Simulation summary

According to GGA-PBEsol, the band of the bend of OH bonded to Hf and Si (one mode per cell) at the reacting site after the step Hf-O-H* + TiCl4 → Hf-O-TiCl3* + HCl (earlier: HfCl4 binds at O-H and loses Cl as HCl, then H2O replaces the grafted group's Cl with OH, releasing HCl (three times)) on α-cristobalite SiO2(101) with a single-silanol density of 4.9 nm⁻² (computational cell 1.6 nm² in area) (remark: not checked against measurements; the product may have lower forms) has an infrared intensity I⊥ (per cell, field perpendicular to the surface plane) of 170 km/mol.